DFT results

* Ni2Co, (001) surface slab, ~10 Å thick, outermost Ni replaced by Pt: r2SCAN mean density of states in a window of roughly ±0.2 eV centred on EF 0.911 states/eV per atom, spin polarization near the Fermi level -64.27 %, maximum spin magnetic moment on a single atom 2.149 μB
* CuRh5(010) slab in C2/m, no. 12, 3.8 Å thick: PBEsol mean density of states in a window of roughly ±0.2 eV centred on EF 2.079 states/eV per atom
* Al12Ti(001) slab in Im-3, no. 204, 11.4 Å thick: r2SCAN mean density of states in a window of roughly ±0.2 eV centred on EF 0.454 states/eV per atom
* Pt5Rh2Fe2 in Fmmm, no. 69: BEEF-vdW mean density of states in a window of roughly ±0.2 eV centred on EF 0.993 states/eV per atom, spin polarization near the Fermi level -9.16 %, maximum spin magnetic moment on a single atom 3.137 μB
* Sn3Ag8(100) slab in C2/m, no. 12, 13.6 Å thick: PBEsol mean density of states in a window of roughly ±0.2 eV centred on EF 0.300 states/eV per atom
* Ta4HfSi3(101) slab in I4/mcm, no. 140, 6.8 Å thick: HSE06 mean density of states in a window of roughly ±0.2 eV centred on EF 0.364 states/eV per atom
* Pt2RuSc3(110) slab in P4/mmm, no. 123, 7.0 Å thick: r2SCAN mean density of states in a window of roughly ±0.2 eV centred on EF 0.699 states/eV per atom
* Cu6Pt in I4/mmm, no. 139: HISS mean density of states in a window of roughly ±0.2 eV centred on EF 0.221 states/eV per atom
* BiSr2F2(101) slab in I4/mmm, no. 139, 11.6 Å thick: PBEsol (remark: doubtful) mean density of states in a window of roughly ±0.2 eV centred on EF 0.115 states/eV per atom
* Cu4ScLa(10-10) slab in P6/mmm, no. 191, 3.7 Å thick: r2SCAN+rVV10 (remark: doubtful) mean density of states in a window of roughly ±0.2 eV centred on EF 0.851 states/eV per atom
* PtAg3 in Pm-3m, (311) surface, 7.3 Å film: HSE06 mean density of states in a window of roughly ±0.2 eV centred on EF 0.255 states/eV per atom
* Sr3AuIn3Ge2 in P-62m, (10-10) surface, 19.6 Å film: BLYP mean density of states in a window of roughly ±0.2 eV centred on EF 0.366 states/eV per atom
* Al2GaMn(100) slab in I4/mmm, no. 139, 3.7 Å thick: r2SCAN (remark: doubtful: the cell's symmetry or starting geometry may have kept it from a lower structure) mean density of states in a window of roughly ±0.2 eV centred on EF 0.616 states/eV per atom, spin polarization near the Fermi level -56.54 %, maximum spin magnetic moment on a single atom 2.165 μB
* Mg3PtPd2 in P4/mmm, (110) surface, 12.7 Å film: MS-B86bl mean density of states in a window of roughly ±0.2 eV centred on EF 0.406 states/eV per atom
* Ru2AlP in Cmcm, (100) surface, 7.7 Å film: HSE06 (remark: doubtful) mean density of states in a window of roughly ±0.2 eV centred on EF 0.225 states/eV per atom
* Sr2Pd2Ga in Fdd2, (100) surface, 10.1 Å film: HSE06 mean density of states in a window of roughly ±0.2 eV centred on EF 0.561 states/eV per atom
* AuPdBa4(001) slab in C2/c, no. 15, 6.4 Å thick: optB88-vdW mean density of states in a window of roughly ±0.2 eV centred on EF 0.803 states/eV per atom
* Ca3Sr2Ba4(001) slab in C2/m, no. 12, 9.9 Å thick: r2SCAN mean density of states in a window of roughly ±0.2 eV centred on EF 1.489 states/eV per atom
* Hf3N in P6322, (11-20) surface, 13.8 Å film: PBEsol mean density of states in a window of roughly ±0.2 eV centred on EF 0.855 states/eV per atom
* AgMo3(010) slab in Cmmm, no. 65, 4.3 Å thick: PBEsol mean density of states in a window of roughly ±0.2 eV centred on EF 0.884 states/eV per atom
* Al(001) slab, 10.0 Å thick: r2SCAN mean density of states in a window of roughly ±0.2 eV centred on EF 0.409 states/eV per atom
* ZnNi2Sc(110) slab in P4/mmm, no. 123, 11.0 Å thick: HSE06 mean density of states in a window of roughly ±0.2 eV centred on EF 0.340 states/eV per atom
* RhIr2La4 in C2/m, no. 12: r2SCAN+D3(BJ) mean density of states in a window of roughly ±0.2 eV centred on EF 0.579 states/eV per atom
* AlAuMgCa(001) slab in C2/m, no. 12, 7.6 Å thick: HSE06 mean density of states in a window of roughly ±0.2 eV centred on EF 0.349 states/eV per atom